[r2SCAN meta-GGA] ferroelectric LiNbO3: modulus of elasticity in shear = 67 GPa, E = 169 GPa [expt.: shear modulus 68 GPa, Young's modulus 170 GPa]
[r²SCAN+rVV10] HgWSe2 [#187]: enthalpy of formation = -0.43 eV/atom
[r²SCAN+U+rVV10] K3Fe4Cl12 [#1]: crystallographic density Dx = 2.65 g cm⁻³, E_compound − E_competing phases = 41 meV per atom
[r2SCAN meta-GGA] K2NiO2 [#72]: crystallographic density Dx = 3.36 g cm⁻³, E_compound − E_competing phases = 178 meV per atom, cohesive energy of the solid = 3.56 eV/atom
[r2SCAN meta-GGA] Ca3MgPb2 [#122]: magnetization M = 0.00 μB per atom
[r²SCAN+U] SrCoF6 [#166]: crystallographic density Dx = 4.45 g cm⁻³, E_compound − E_competing phases = -102 meV per atom
[r²SCAN+U] MgCoO2 [#166]: crystallographic density Dx = 5.04 g cm⁻³, E_compound − E_competing phases = 4 meV per atom
[r2SCAN meta-GGA] CsPbBiF6 [#156]: crystallographic density Dx = 6.35 g cm⁻³, E_compound − E_competing phases = 47 meV per atom, cohesive energy of the solid = 3.88 eV/atom